At the r2SCAN level, Ir1 K1 S1 Se1 (space group P3̄m1) shows a magnetic moment of 0.0 μB per atom. According to r2SCAN, ScZrNi6 (space group P-6m2) (remark: the magnetic order is undecided) has a magnetic moment of 0.1 μB per atom. According to r²SCAN+rVV10, HgSnBi2 (space group Pmmn) has a magnetic moment of 0.0 μB per atom. At the r2SCAN level, C2 Sb2 Zr3 (space group R3̄m) shows a magnetic moment of 0.0 μB per atom. According to r²SCAN+rVV10, B2 Cl12 O6 U3 (space group R3̄) has a magnetic moment of 0.0 μB per atom. At the PBEsol level, BiMg2ScO6 (space group R3) shows a magnetic moment of 0.0 μB per atom. At the r2SCAN level, La1 Ni4 Ru1 (space group Cmmm) shows a magnetic moment of 0.5 μB per atom. At the r²SCAN+rVV10 level, Mn1 N4 Ta3 (space group Cmcm) shows a magnetic moment of 0.0 μB per atom. According to r2SCAN, W3ReN8 (space group P-6m2) has a magnetic moment of 0.0 μB per atom. At the vdW-DF-cx level, K2 La2 Se3 (space group R3̄m) shows a magnetic moment of 0.0 μB per atom. According to r²SCAN+rVV10, Ba2 I1 Mn1 O3 (space group P4/nmm) (remark: the magnetic order is undecided) has a magnetic moment of 0.6 μB per atom. At the r2SCAN level, Ga1 Si7 Zr4 (space group Imm2) shows a magnetic moment of 0.0 μB per atom.